Simulation summary

[r2SCAN] CaBi2(O2)(PO4)2 in Fdd2: electrons per atom (filled shells, Bi 6s) = 1.9, band centre from the valence band top (filled shells, Bi 6s) = -9.02 eV, electrons per atom (filled shells, Bi 6p) = 1.2, band centre from the valence band top (filled shells, Bi 6p) = -5.37 eV, electrons per atom (filled shells, P 3p) = 1.0, band centre from the valence band top (filled shells, P 3p) = -6.21 eV
[r2SCAN] Sr2Ru3O10 in P-1: electrons per atom (filled shells, Ru 4d) = 5.5, band centre from the valence band top (filled shells, Ru 4d) = -4.89 eV, electrons per atom (filled shells, O 2p) = 4.9, band centre from the valence band top (filled shells, O 2p) = -3.63 eV